Calculated properties

Within DFT-r2SCAN, AgZnCdGaTe₄ (space group Pm) is found to have a polycrystalline transverse sound velocity of 1.664 km/s and a θ_D from elastic constants of 176.3 K.

Li₂YLuS₄ (space group I4̄m2) was studied in PET-OMAD-S (machine-learned potential), where its polycrystalline transverse sound velocity equals 2.818 km/s and its θ_D from elastic constants equals 347.1 K.

Within DFT-r2SCAN, CrPdAg₂ (space group P4/mmm) is found to have a polycrystalline transverse sound velocity of 2.130 km/s and a θ_D from elastic constants of 281.1 K.

Within DFT (LDA), Fe₅CoRh₂ (space group I4/mmm) is found to have a polycrystalline transverse sound velocity of 3.200 km/s and a θ_D from elastic constants of 469.1 K.

Within DFT-PBEsol, Sr₂P₂O₇ (strontium pyrophosphate) (space group C2/m) is found to have a polycrystalline transverse sound velocity of 2.716 km/s and a θ_D from elastic constants of 371.9 K.

HfTiRu₆C (space group F4̄3m) was studied in MACE-MPA-0 (machine-learned potential), where its polycrystalline transverse sound velocity equals 2.731 km/s and its θ_D from elastic constants equals 379.5 K.

Within MACE-MPA-0 (machine-learned potential), Sr3PtAlIn2Sn2 (space group Amm2) is found to have a polycrystalline transverse sound velocity of 1.928 km/s and a θ_D from elastic constants of 211.7 K.

Within DFT-r2SCAN, W2Ir3RhAl2 (space group I4mm) is found to have a polycrystalline transverse sound velocity of 3.304 km/s and a θ_D from elastic constants of 452.2 K.

Within MACE-MPA-0 (machine-learned potential), La2In2Zn2TeSe5 (space group Pm) is found to have a polycrystalline transverse sound velocity of 1.573 km/s and a θ_D from elastic constants of 163.0 K.

ordered Ca₃Sn₀.₇₅Si₀.₂₅O (space group Im3̄m) was studied in MACE-MPA-0 (machine-learned potential), where its polycrystalline transverse sound velocity equals 3.585 km/s and its θ_D from elastic constants equals 416.1 K.

Within PET-OMat-S (machine-learned potential), TaNbC (space group Pmc21) is found to have a polycrystalline transverse sound velocity of 3.115 km/s and a θ_D from elastic constants of 428.9 K.

Within PET-MAD-S 1.6 (machine-learned potential), ordered HfZrMo₀.₂₅W₀.₇₅Ir (space group P4̄3m) is found to have a polycrystalline transverse sound velocity of 2.085 km/s and a θ_D from elastic constants of 266.1 K.

Within MACE-MPA-0 (machine-learned potential), Y₃LuNi₁₆Cd₄ (space group P4̄3m) is found to have a polycrystalline transverse sound velocity of 2.566 km/s and a θ_D from elastic constants of 350.1 K.

Within SevenNet-0 (machine-learned potential), LiCu₃AgZn₄ (space group Imm2) is found to have a polycrystalline transverse sound velocity of 1.313 km/s and a θ_D from elastic constants of 184.6 K.

ordered Ba₀.₅Sr₀.₅InAlTe₄ (space group P422) was studied in PET-MAD-S 1.6+D3(BJ) (machine-learned potential), where its polycrystalline transverse sound velocity equals 1.712 km/s and its θ_D from elastic constants equals 172.0 K.

Within MACE-MPA-0 (machine-learned potential), Hf3ZrTi4Al6 (space group Imm2) is found to have a polycrystalline transverse sound velocity of 2.834 km/s and a θ_D from elastic constants of 359.9 K.

Pt₅Te (space group C2/m) was studied in DFT-r2SCAN, where its polycrystalline transverse sound velocity equals 1.173 km/s and its θ_D from elastic constants equals 156.4 K.

Within MACE-MPA-0 (machine-learned potential), Y8CuAu5Zn2 (space group I4/mmm) is found to have a polycrystalline transverse sound velocity of 1.981 km/s and a θ_D from elastic constants of 231.2 K.

Within DFT-PBEsol, Ga₅N₂P₃ (space group Imm2) is found to have a polycrystalline transverse sound velocity of 3.634 km/s and a θ_D from elastic constants of 475.0 K.

NaHgSe (space group C2/m) was studied in DFT-PBEsol (remark: doubtful: it relaxed to a cell whose proportions differ from the given one's by over 8%), where its polycrystalline transverse sound velocity equals 0.889 km/s and its θ_D from elastic constants equals 98.64 K.

Within PET-MAD-S 1.6 (machine-learned potential), ordered KSn₂Se₀.₅S₃.₅ (space group P1) is found to have a polycrystalline transverse sound velocity of 1.620 km/s and a θ_D from elastic constants of 172.8 K.

In₄Al₂P₃Sb₂As (space group R3) was studied in PET-OMAD-S (machine-learned potential), where its polycrystalline transverse sound velocity equals 2.291 km/s and its θ_D from elastic constants equals 255.0 K.

Within SevenNet-l3i5 (machine-learned potential), Ti₃Fe₅RuSi₃ (space group Imm2) is found to have a polycrystalline transverse sound velocity of 2.940 km/s and a θ_D from elastic constants of 432.5 K.

Within PET-OMat-S (machine-learned potential), Mo₁₂CoIr₃ (space group Fm3̄) is found to have a polycrystalline transverse sound velocity of 2.623 km/s and a θ_D from elastic constants of 354.5 K.

Within DFT-PBEsol, LaYCrN₄ (space group P2₁/m) is found to have a polycrystalline transverse sound velocity of 2.355 km/s and a θ_D from elastic constants of 327.9 K.

PtCu₂Ag₃ (space group Cm) was studied in PET-OMAD-S (machine-learned potential), where its polycrystalline transverse sound velocity equals 1.865 km/s and its θ_D from elastic constants equals 256.3 K.

Ir₃RhP₈ (space group P1) was studied in SevenNet-l3i5 (machine-learned potential), where its polycrystalline transverse sound velocity equals 2.462 km/s and its θ_D from elastic constants equals 331.9 K.

Within PET-OMat-S (machine-learned potential), ordered Sn₃Te₁.₅Se₀.₅S₂ (space group P1) is found to have a polycrystalline transverse sound velocity of 1.371 km/s and a θ_D from elastic constants of 147.2 K.

ordered Cd₀.₂Hg₀.₄Zn₀.₄S (space group Cm) was studied in PET-OMat-S (machine-learned potential), where its polycrystalline transverse sound velocity equals 1.983 km/s and its θ_D from elastic constants equals 229.9 K.

YSc₂Hf₃C₅N (space group P1) was studied in PET-OMAD-S (machine-learned potential), where its polycrystalline transverse sound velocity equals 3.779 km/s and its θ_D from elastic constants equals 534.7 K.

ordered Pt₂ZnSi₀.₇₅Ge₀.₂₅ (space group Cm) was studied in MACE-MPA-0 (machine-learned potential), where its polycrystalline transverse sound velocity equals 1.789 km/s and its θ_D from elastic constants equals 236.5 K.

Within DFT-PBEsol, Sc₂CoSiGe (space group C2/m) is found to have a polycrystalline transverse sound velocity of 3.929 km/s and a θ_D from elastic constants of 514.5 K.